DFT results

At the r2SCAN+rVV10 level, the (110) surface of HfIn (P4/mmm) shows an E_vac − E_F of 4.04 eV.
According to r²SCAN, Sc2MgHg (Fm-3m) (remark: the magnetic order is undecided) has a total magnetic moment per atom of 0.00 μB/atom.
At the DD-r2SCANH with spin-orbit coupling level, BaLaGa3O7 (Cmm2, orthorhombic) shows a DD-r2SCANH minimum direct gap minus fundamental gap of 0.00 eV.
According to r²SCAN, the (101) surface plane of Tb2Ir2Hg (C2/c, monoclinic) has a surface energy per unit area of 1.19 J/m2.
According to r²SCAN, V2AlSe (P63/mmc, hexagonal) (spin-restricted) has a V/N of 15.0 Å3/atom.
At the r2SCAN+rVV10 level, CrSb3C8N8H20F24 (P1, triclinic) (remark: the magnetic order is undecided) shows a total magnetic moment per atom of 0.02 μB/atom.
According to r2SCAN, harmonic, Ta16C8SbAs7 (P-6m2) has a r2SCAN wavenumber of the lowest Γ-point optical phonon (negative when imaginary) of 80 cm⁻¹, an ω_max(Γ) (r2SCAN, no LO-TO splitting) of 636 cm⁻¹, a minimum r2SCAN phonon frequency at cell-doubling zone-boundary points (negative if imaginary) of 48 cm⁻¹, a largest imaginary phonon frequency (r2SCAN, given as negative, 0 if none) of 0 cm⁻¹, a r²SCAN maximum phonon frequency ω_max of 639 cm⁻¹ and a r²SCAN mean phonon frequency of 264 cm⁻¹.
According to r2SCAN+rVV10, the (001) surface of Ba3SrTi4O12 (I4mm) has a surface energy per unit area of 1.39 J/m2.